Simulation summary

* non-crystalline Ga-Zn oxide of metal composition Ga:Zn = 2:1, O atom (bonded to 3 Ga; 3.69 Å from the defect) (the higher in shift of 2 such) at interstitial H (charge +1; as a hydroxyl; nearest metals Zn at 2.3 Å, Ga at 2.4 Å, Zn at 2.5 Å, Ga at 2.7 Å and Ga at 3.2 Å): r²SCAN (remark: not checked against measurements; a learned potential made the glass; includes a lasting rearrangement of the glass; without the cell's charged background, about 0.2 eV higher per unit of positive charge; with the core hole its sign may differ) initial-state O 1s binding energy relative to the average for oxygen in the defect-free film 0.60 eV, O 1s binding energy shift in the initial-state approximation, relative to the same atom without the defect 0.06 eV
* amorphous Al2O3 on amorphous In3GaZn2O8, O atom (bonded to 2 Al at 1.84 to 2.01 Å and 2 In at 2.06 to 2.29 Å; 4.4 Å from the defect's centre; 0.6 Å into the amorphous In3GaZn2O8 from the interface) at an O vacancy (charge +2; 1.2 Å into the amorphous Al2O3 from the interface) in a stack: r2SCAN ΔSCF on HSE06 geometries (remark: atoms' shifts narrowly missed their lab check; one small model of the interface; includes a wider rearrangement of the stack) ΔBE (O 1s, same atom, with defect minus without) 1.26 eV
* F⁻-induced Ge–Si bond scission in the SiGe model cluster Ge(SiH3)(OH)F-SiH3 in water, 3 extra explicit H2O, [etchant] = 1 M, associative pathway: ωB97M-V/SMD//B3LYP-D4 (remark: this method missed its lab check; B3LYP-D4 and ωB97M-V disagree, so the saddle may be misplaced; ωB97M-V's barriers for Ge and SiGe are far above those from measured etch rates) gas-phase electronic contribution to the activation free energy at 25 °C -21.4 kJ/mol, continuum solvation contribution to the Gibbs energy of activation at 25 °C 85.4 kJ/mol, zero-point correction to the Gibbs free energy barrier at 25 °C 5.3 kJ/mol, ΔH_therm contribution to ΔG‡(25 °C) -0.8 kJ/mol, activation entropy term −TΔS‡ at 25 °C 58.2 kJ/mol
* amorphous oxide with a metal composition of In:Ga:Zn = 3:2:1, O atom (bonded to 1 In and 2 Ga; 2.71 Å from the defect) at an O vacancy (charge +2; the missing O was bonded to 1 In, 1 Ga and 1 Zn; nearest metals Ga at 2.1 Å, Zn at 2.1 Å, In at 2.2 Å, Ga at 3.1 Å and Ga at 3.3 Å): LAK on r2SCAN geometries (remark: such values missed their lab check; a learned potential made the glass) C_Q (e²qQ/h) of ¹⁷O 5.94 MHz
* Ta2N in P-3m1, free-standing 3.92 nm thick (0001) film, 24 atomic layers, both faces Ta-terminated and cut 1.26 Å above the next N layer, 300 K, current along [1-100]: RPBE on rescaled r2SCAN geometries (remark: not checked against measurements) ballistic conductance per unit width 25.7 G₀/nm, conductance per unit cross-section in the ballistic limit 0.503 ×10¹⁵ S/m², ballistic conductance per area normalized to the bulk value 0.738, σ/σ_bulk (same constant τ) 0.599
* zinc-blende ZnS(110), with one H2S for each top Zn, a third of them split into SH and H, band of the antisymmetric deformation of CH3 bonded to Si (6 modes per cell) at the reacting site after the step S-H* + SiMe3(NMe2) → S-SiMe3* + HNMe2, 1.2 nm² cell: r2SCAN+rVV10 (remark: the product may have lower forms) harmonic vibrational frequency (intensity-weighted average) 1434 1/cm, harmonic frequency with H replaced by D 1036 1/cm
* reactant complex of the gas-phase abstraction Al(CH3CH(CH3)O)(CH3)2 + O → Al(CH3CH(CH3)O)(CH2)(CH3) + OH, on the triplet surface: ωB97X-D3(BJ) entropy relative to the separated reactants at 298 K and 1 bar -122.0 J/(mol K), internuclear distance R(Al–O) of the additional bond between the two reactant fragments 1.76 angstrom, Mayer bond order of the additional Al–O bond between the two reactants 1.06, sum of Hirshfeld atomic charges Σq over the fragment from reactant 1 0.30 e, excess of spin-up over spin-down electrons on the first reactant's atoms 1.04
* near-interface O vacancy in the nitrided SiO2/4H-SiC system on the polar (0001) and (000-1) faces, 0.4 Å into the amorphous SiO2 from interface 1, the Si face, (0001), of 4H-SiC against nitrided SiO2, total charge 0, reaction: Si-Si + NH3 → Si-NH2 + H-Si: r2SCAN + transition-state theory with a kT/h prefactor (remark: one path at one site in one model; an end point may not be fully relaxed; may include a change elsewhere in the stack; not checked against measurements) zero-point-corrected log10 of the reverse reaction rate in s⁻¹ at 125 °C -4.4, zero-point-corrected log10 of the reverse reaction rate in s⁻¹ at 400 °C 2.9
* Aurivillius-phase SrBi2Ta2O9 in Cmc21, B on Ta's site: HSE (remark: this charge state isn't settled) d_NN(B–O) at q = +1 1.43 angstrom, displacement of B from the lattice site in charge state +1 0.99 angstrom, d_NN(B–O) at q = -2 1.35 angstrom, displacement of B from the lattice site in charge state -2 1.26 angstrom
* amorphous GeS2, one N2 molecule, at one cell's bottleneck, in a ring of 9 Ge and 9 S atoms, centred 2.42 Å from the nearest atom of the undisturbed glass, closest contact N to S 3.11 Å: PBE0-D3(BJ) on r2SCAN+rVV10 geometries (remark: not checked against measurements; a learned potential made the glass; the energy may include a settling of the glass) permeation barrier (highest point on the lowest-barrier path through the glass, relative to the free gas) 0.26 eV, diffusion barrier (highest point on the lowest-barrier path through the glass, relative to the lowest-energy site) 0.53 eV
* a-Al2O3 surface, F surface density 7.2 nm⁻², ligand transfer F* + GaCl3 → Cl* + GaFCl2, which hands Cl to a top Al atom (originally bonded to 2 O and 2 F), in-plane supercell area: 1.11 nm2: HSE06-D3(BJ)//r2SCAN+rVV10 (remark: r2SCAN+rVV10 missed its lab check on barriers; a higher saddle may lie on the way; a lower path may exist; one patch of a glass that a learned potential made; the surface is metastable, as it has a lower form) intrinsic activation energy (relative to the adsorbed reactant) 1.10 eV, energy of the TS referenced to the separated reactants -0.49 eV, reverse barrier height referenced to the adsorbed products 0.03 eV, effective activation energy E_a,eff (largest uphill climb from any state to a later one, desorption included) 2.14 eV
* diamond-cubic Ge in Fd-3m, As on Ge's site next to Sb on Ge's site, at the measured lattice, charge 0, atom: Sb with 3 Ge at 2.62 to 2.63 Å, part of the defect: HSE06 ΔSCF on r2SCAN geometries (remark: such values missed their lab check, which had only other elements; one k-point can split like atoms by about 0.3 eV) Sb 3d XPS chemical shift vs. Sb on the Ge site (q = +1) -0.93 eV
* amorphous-phase Ga2O3, Ga atom (bonded to 4 O; 3.32 Å from the defect) at interstitial H (charge -1; as a hydroxyl; nearest metals Ga at 2.5 Å, Ga at 2.5 Å, Ga at 2.7 Å, Ga at 3.2 Å and Ga at 3.2 Å): LAK on r2SCAN geometries (remark: such values missed their lab check; a learned potential made the glass; metals trap two of the electrons) ⁷¹Ga quadrupole coupling C_Q (eQV_zz/h) -11.6 MHz
* hydroxylated hexagonal La2O3(0001), with 10.0 OH per nm², C atom (in C6H17HfN2O; bonded to 3 H and C; one of 2 alike) of the adsorbed product of the step O-Hf(NEtMe)3* + H2O → O-Hf(NEtMe)2(OH)* + HNEtMe (earlier: Hf(NEtMe)4 binds at O-H and loses NEtMe as HNEtMe), coverage 0.83 per nm²: r2SCAN ΔSCF on r2SCAN+rVV10 geometries (remark: not checked against measurements; one of several forms of this termination; the surface is metastable, as it has a lower form; the product may have lower forms) ΔE_IS(C 1s) vs. C bonded to 3 H and C in gaseous Hf(NEtMe)4 -0.74 eV
* bare Ru(0001), C atom (bonded to 3 H and O) of intact adsorbed Hf(MeCp)2Me(OMe), coverage 0.63 per nm²: r2SCAN on r2SCAN+rVV10 geometries (remark: partly dissociated, with a bond stretched by over 18%; at best metastable, as a reacted form is lower) initial-state Bader charge of C (no core hole) 0.47 e, Bader charge of C with the core hole (hole charge included) -0.58 e, adsorbate's uptake of Bader electrons in response to core ionisation (overstates the charge transfer) 0.57
* gas-phase reaction Zr(N(CH3)2)4 + C6H5OH → Zr(OC6H5)(N(CH3)2)3 + HN(CH3)2, second reactant: a molecular model of a phenolic hydroxyl; surface modeled: an oxidised carbon mask, or a resist: r2SCAN-D4//ωB97X-D3(BJ) (remark: not checked against measurements) 298 K reaction enthalpy -81.7 kJ/mol
* non-crystalline Ga-Zn oxide of metal composition Ga:Zn = 1:1, O atom (bonded to 2 Ga and 2 Zn; to 2 Ga and 1 Zn without the defect; 2.77 Å from the defect) at an O vacancy holding one H (charge -1; as H on metal; the missing O was bonded to 2 Ga and 1 Zn; nearest metals Ga at 1.2 Å, Ga at 1.7 Å, Zn at 2.7 Å, Ga at 3.5 Å and Zn at 3.6 Å): HSE06 on r2SCAN geometries (remark: such values missed their lab check; a learned potential made the glass; metals trap two of the electrons) C_Q (e²qQ/h) of ¹⁷O 3.81 MHz
* Al(N(CH3)2)2(acac) adsorbed on Al-terminated Ni2Al3(10-11), acac: acetylacetonate: rev-vdW-DF2 ZPE change on adsorption 0.02 eV, total net Bader charge summed over the adsorbate atoms -1.84 e, change in work function due to adsorption of one adsorbate per 1.93 nm² -0.56 eV, highest-frequency harmonic mode of the adsorbate 3060 1/cm
* the gas-phase ligand exchange MoF6 + Ga(CH3)3 → Mo(CH3)F5 + Ga(CH3)2F: PBE0-D3(BJ)//ωB97X-D3(BJ) (remark: not checked against measurements) 298 K reaction enthalpy -4.6 kJ/mol
* the aqueous cleavage of the Si-Ge bond of Si(GeH3)3-GeH3 (a cluster model of SiGe) by water (helped by H3PO4), 3 further explicit waters, etchant at 1 mol/L, direct path with no adduct: ωB97M-V/C-PCM//B3LYP-D4 (remark: this method missed its lab check; no saddle was found, so a constrained structure stands in for it) free energy of activation for the first step (Si–O bond formation with Si–Ge bond scission and H transfer) measured from the separated reactants at 25 °C 146.6 kJ/mol
* HfSiO4 in I41/amd, Al on Si's site next to N on O's site, charge +3, spin 1/2, about C1 symmetry, nucleus: Al with 4 O at 1.70 to 1.81 Å, part of the defect, 2.91 Å from the atom with the most spin: HSE (remark: the isotropic part lacks core polarization) ²⁷Al isotropic hyperfine coupling constant -0.55 MHz, ²⁷Al anisotropic hyperfine constant b (A∥ = a + 2b) 0.70 MHz
* Al/Ru-terminated RuAl(110): AlH(N(CH3)2)* -> AlH* + N(CH3)2*: RPBE//rev-vdW-DF2 (remark: this method puts whole depositions too far uphill) ΔE_rxn (species adsorbed separately) 1.37 eV
* H2O2-mediated oxidation of the SiGe model compound SiH(GeH3)(OH)–H at the Si–H bond in water, 3 more waters included explicitly, 1 mol dm⁻³ etchant, oxidation proceeds stepwise: B3LYP-D4/C-PCM (remark: this method missed its lab check) ΔG(lower → upper point) at T = 25 °C using the barrier-determining pair from ωB97M-V 113.5 kJ/mol
* SiH4* on Si-terminated NbSi2(10-12) precovered by N(CH3)2* at 3.9 nm⁻², periodic surface cell of 1.53 square nanometres: RPBE//rev-vdW-DF2 (remark: the same calculation in rev-vdW-DF2 missed its lab check on clean surfaces; the layer rearranges into a higher form than its reference, and a lower one may exist; it may split as it lands) adsorption energy ΔE_ads (exothermic negative) 0.63 eV